First-principles data

## GaNiLa in #194, (11-20) surface plane, thickness t = 6.4 Å
PET-OMat-S (machine-learned potential) results
γ_surf: 1.10 J/m2

## CdHgSeTe in R3m, (11-20) surface, 4.5 Å film
PBEsol results
γ_surf: 0.18 J/m2

## ZnNb4Si in #124, (101) surface plane, thickness t = 5.9 Å
r²SCAN+SOC results
remark: doubtful: it includes the strain energy of another functional's geometry
γ_surf: 2.43 J/m2

## MgIr4 in I4/m, (110) surface, 4.3 Å film
OFR2 results
remark: doubtful: it includes the strain energy of another functional's geometry
γ_surf: 2.75 J/m2

## TlCO2H in Pnna, (001) surface, 11.7 Å film
HSE06 results
γ_surf: 0.19 J/m2

## In2Cu2Sb in #12, (100) surface plane, thickness t = 17.2 Å
PBEsol results
γ_surf: 0.56 J/m2

## InV4C2Sb in #187, (11-20) surface plane, thickness t = 7.7 Å
r²SCAN+SOC results
remark: doubtful: it includes the strain energy of another functional's geometry
γ_surf: 1.95 J/m2

## Zn2Fe in #141, (001) surface plane, thickness t = 21.8 Å
BEEF-vdW results
remark: doubtful: it includes the strain energy of another functional's geometry
γ_surf: 1.57 J/m2

## Ni2CoIrSc4 in #166, (11-20) surface plane, thickness t = 6.6 Å
r2SCAN results
γ_surf: 1.70 J/m2

## Ga2Cu4Au5 in #12, (100) surface plane, thickness t = 4.3 Å
r2SCAN results
remark: doubtful: it includes the strain energy of another functional's geometry
γ_surf: 1.17 J/m2

## ramsdellite-type TiO2, (100) surface plane, thickness t = 9.4 Å
HSE06 results
remark: doubtful: it includes the strain energy of another functional's geometry
γ_surf: 0.53 J/m2
expt.: TiO2 (rutile, P42/mnm): mean surface energy = 2.2 J/m² (surface enthalpy)

## LaSF in #187, (11-20) surface plane, thickness t = 12.3 Å
PBEsol results
γ_surf: 0.89 J/m2

## Ni3Ti3GeSi2 in #189, (10-10) surface plane, thickness t = 21.0 Å
r2SCAN results
γ_surf: 2.78 J/m2

## ZnPd2Ba6 in #162, (11-20) surface plane, thickness t = 7.9 Å
r2SCAN results
γ_surf: 0.45 J/m2

## IrKSe2 in #166, (11-20) surface plane, thickness t = 9.7 Å
PBEsol results
γ_surf: 0.85 J/m2

## In2Rh in #225, (110) surface plane, thickness t = 11.1 Å
PBEsol results
γ_surf: 1.07 J/m2